Computed values

At the DFT (r2SCAN) level, In4GaAlNP5 in Cm (remark: doubtful: the cell and its end members may not have kept one structure) shows a ΔE_mix vs. Cm In5AlNP5 and Cm Ga5AlNP5 of 58.34 meV per atom.
At the DFT-PBEsol level, Zn4AuCu intermetallic in P4/mmm (using the Pd4AuCu cell parameters) shows a bulk resistivity × MFP, c direction of 9.570 10⁻¹⁶ Ω m².
According to DFT (LDA), LuInSi2O7 in C2 has an electron band mass of 0.45 m0.
At the hybrid DFT (HSE06) level, Ac4N2Se3 in C2/m (remark: doubtful: it includes the strain energy of another functional's geometry) shows a ΔH_f of -1.91 eV/atom.
According to PET-OMat-S (machine-learned potential), Ba2IrPtO6 in Fm-3m (remark: not the ground state) has an isotropic shear modulus μ (Hill approximation) of 19.53 GPa, a VRH Young's modulus of 55.89 GPa, a c11 of 136.8 GPa, a c12 of 133.5 GPa, a c44 of 57.42 GPa and a Hill-averaged Poisson ratio of 0.431.
At the hybrid DFT (HSE06) level, Pb5S2Se3 in I4/mmm shows a computed minimum direct energy gap of 0.778 eV.
According to DFT (LDA), BeO2 (beryllium peroxide) in Pa-3 has a static dielectric constant ε_0 of 13.0.
According to PET-OMAD-S (machine-learned potential), CaTlSbCl6 in P312 has a cell volume per atom of 31.6 Å³ per atom.
At the DFT-PBEsol level, the zirconium titanium lead oxide ZrTi3Pb2O4 in Amm2 (remark: doubtful) shows a ΔH_f of -1.94 eV/atom.
According to WC, the barium vanadium fluoride BaV2F6 in P-31m (remark: not the ground state) has a largest local magnetic moment (spin contribution) of 2.566 μ_B.
In experiments on unstrained GaP (F-43m), the static permittivity is 11 (298 K). According to DFT-PBEsol, wurtzite gallium phosphide ((10-10) plane strained biaxially by +1.5%) (remark: doubtful) has a static dielectric constant ε_0 of 12.6.
According to DFT (r2SCAN), PbZn3Se2STe in Cm has a ΔH_f of -0.64 eV/atom.
At the hybrid DFT (HSE06) level, the strontium zinc indium silicide SrZnInSi2 in Imm2 (remark: without LO-TO splitting) shows a top zone-centre optical mode of 331 1/cm.
According to SOGGA11, CaCoPH in R-3m has a computed electronic band gap of 0.00 eV.
At the DFT (LDA) level, In4Sb3Se in I-42m shows a cell volume per atom of 33.5 Å³ per atom.
According to vdW-DF-cx, LaBr2 in R3m (+2.4% biaxial strain in the (0001) plane) has a mean carrier speed at the Fermi energy of 1.102 10⁵ m/s, an E_strain of 6.649 meV per atom and an average in-plane stress (σ_xx + σ_yy)/2 (tensile > 0) of 1.228 GPa.